Computed values

Formula; Space group; Case; Method; Remark; Formation energy [eV per atom]
ordered W0.5Mo0.5Se2; C2/m; two-dimensional structure, 1-layer-thick film; PET-OMAD-S (machine-learned potential); doubtful: it includes the strain energy of another functional's geometry; -0.64
PbCdF4; R-3m; -; PET-MAD-S 1.6 (machine-learned potential); -; -2.53
ordered PbGe0.5Si0.5O4; C2/m; -; r2SCAN; -; -1.53
AlIn2P2As; Cm; -; PBE; -; -0.36